Calculated properties

KNi2F8 (space group P-1); r2SCAN+rVV10; mass per unit volume 3.49 g/cm³; cohesive energy of the solid 3.70 eV atom⁻¹
tetragonal BaNiF₅ (space group P4/mmm, No. 123); r2SCAN+U; enthalpy of formation -2.87 eV atom⁻¹
hexagonal PBr₅ (space group P6₃/mmc, No. 194); optB86b-vdW; magnetic moment per atom 0.00 μB per atom
cubic Cu₃NiS₄ (space group P-43m, No. 215), no spin; r²SCAN; mass per unit volume 4.21 g/cm³; cohesive energy of the solid 3.75 eV atom⁻¹; total DOS at the Fermi energy 0.92 per eV per atom
hexagonal FeGaO₃ (space group P6₃/mmc, No. 194); r2SCAN+U; cell volume per atom 10.5 Å^3/atom
orthorhombic CoRuO₄ (space group Cmmm, No. 65); r2SCAN+U; largest local moment 0.39 μ_B; saturation magnetization 0.00 T; Fermi-level spin polarization magnitude 0.0 %; ferromagnetic stabilization energy relative to the lowest competing magnetic order -33 meV per magnetic atom
rhombohedral CuOsF₆ (space group R-3, No. 148); r²SCAN; enthalpy of formation -1.87 eV atom⁻¹
rhombohedral Li₇Mn₇Ni₆Ge₇ (space group R3, No. 146); r²SCAN; largest local moment 3.82 μ_B; saturation magnetization 0.96 T; Fermi-level spin polarization magnitude 66 %; ferromagnetic stabilization energy relative to the lowest competing magnetic order 71 meV per magnetic atom
orthorhombic La₂Ni₈P (space group Amm2, No. 38); r²SCAN; enthalpy of formation -0.45 eV atom⁻¹
trigonal TlScMo₂O₈ (space group P-3m1, No. 164); r²SCAN; magnetic moment per atom 0.00 μB per atom
cubic Rb₂AgIrBr₆ (space group Fm-3m, No. 225); HSE06; calculated Eg (direct) 1.60 eV
K10Nb10V6O45 (space group P-3m1); r2SCAN+rVV10; enthalpy of formation -2.72 eV atom⁻¹
tetragonal UAsN (space group I4/mmm, No. 139); r2SCAN+rVV10; cell volume per atom 17.9 Å^3/atom
CNCl (space group P-3m1); r2SCAN+D4; mass per unit volume 1.27 g/cm³
triclinic FeAu(CO₃)₂ (space group P-1, No. 2); r²SCAN; mass per unit volume 5.26 g/cm³; cohesive energy of the solid 5.19 eV atom⁻¹
Li2ZnTiO4 (space group P21); PBEsol; magnetic moment per atom 0.00 μB per atom
orthorhombic V₂W₁₅P₃ (space group Amm2, No. 38); r²SCAN; mass per unit volume 16.09 g/cm³; ΔE vs. competing phases 39 meV/atom; cohesive energy of the solid 7.14 eV atom⁻¹; total DOS at the Fermi energy 0.42 per eV per atom
hexagonal LiNbO₂ (space group P6₃/mmc, No. 194); DD-r2SCANH with spin-orbit coupling; offset of the lowest direct gap above the band gap computed with DD-r²SCANH 0.00 eV
tetragonal Mn₂Ni₂Ga (space group I4mm, No. 107); r²SCAN (remark: the magnetic order is undecided); largest local moment 3.81 μ_B; saturation magnetization 1.63 T; Fermi-level spin polarization magnitude 31 %; ferromagnetic stabilization energy relative to the lowest competing magnetic order 1.9 meV per magnetic atom
hexagonal Cs₂Pd (space group P6₃/mmc, No. 194); r2SCAN+rVV10; mass per unit volume 5.33 g/cm³; cohesive energy of the solid 1.95 eV atom⁻¹
cubic CsMnVO₄ (space group F-43m, No. 216); r2SCAN+U; enthalpy of formation -2.32 eV atom⁻¹
rhombohedral LuSF (space group R-3m, No. 166); PBE; mass per unit volume 6.66 g/cm³; ΔE vs. competing phases 29 meV/atom; cohesive energy of the solid 5.68 eV atom⁻¹; vs experiment: LuSF (hexagonal β, P63/mmc): density 6.73 g/cm³ (X-ray density)
tetragonal KSiB₂ (space group I4/mmm, No. 139); r²SCAN; mass per unit volume 2.02 g/cm³; cohesive energy of the solid 4.52 eV atom⁻¹
monoclinic K₃PtO₂ (space group C2/m, No. 12); r²SCAN (remark: the magnetic order is undecided); magnetic moment per atom 0.17 μB per atom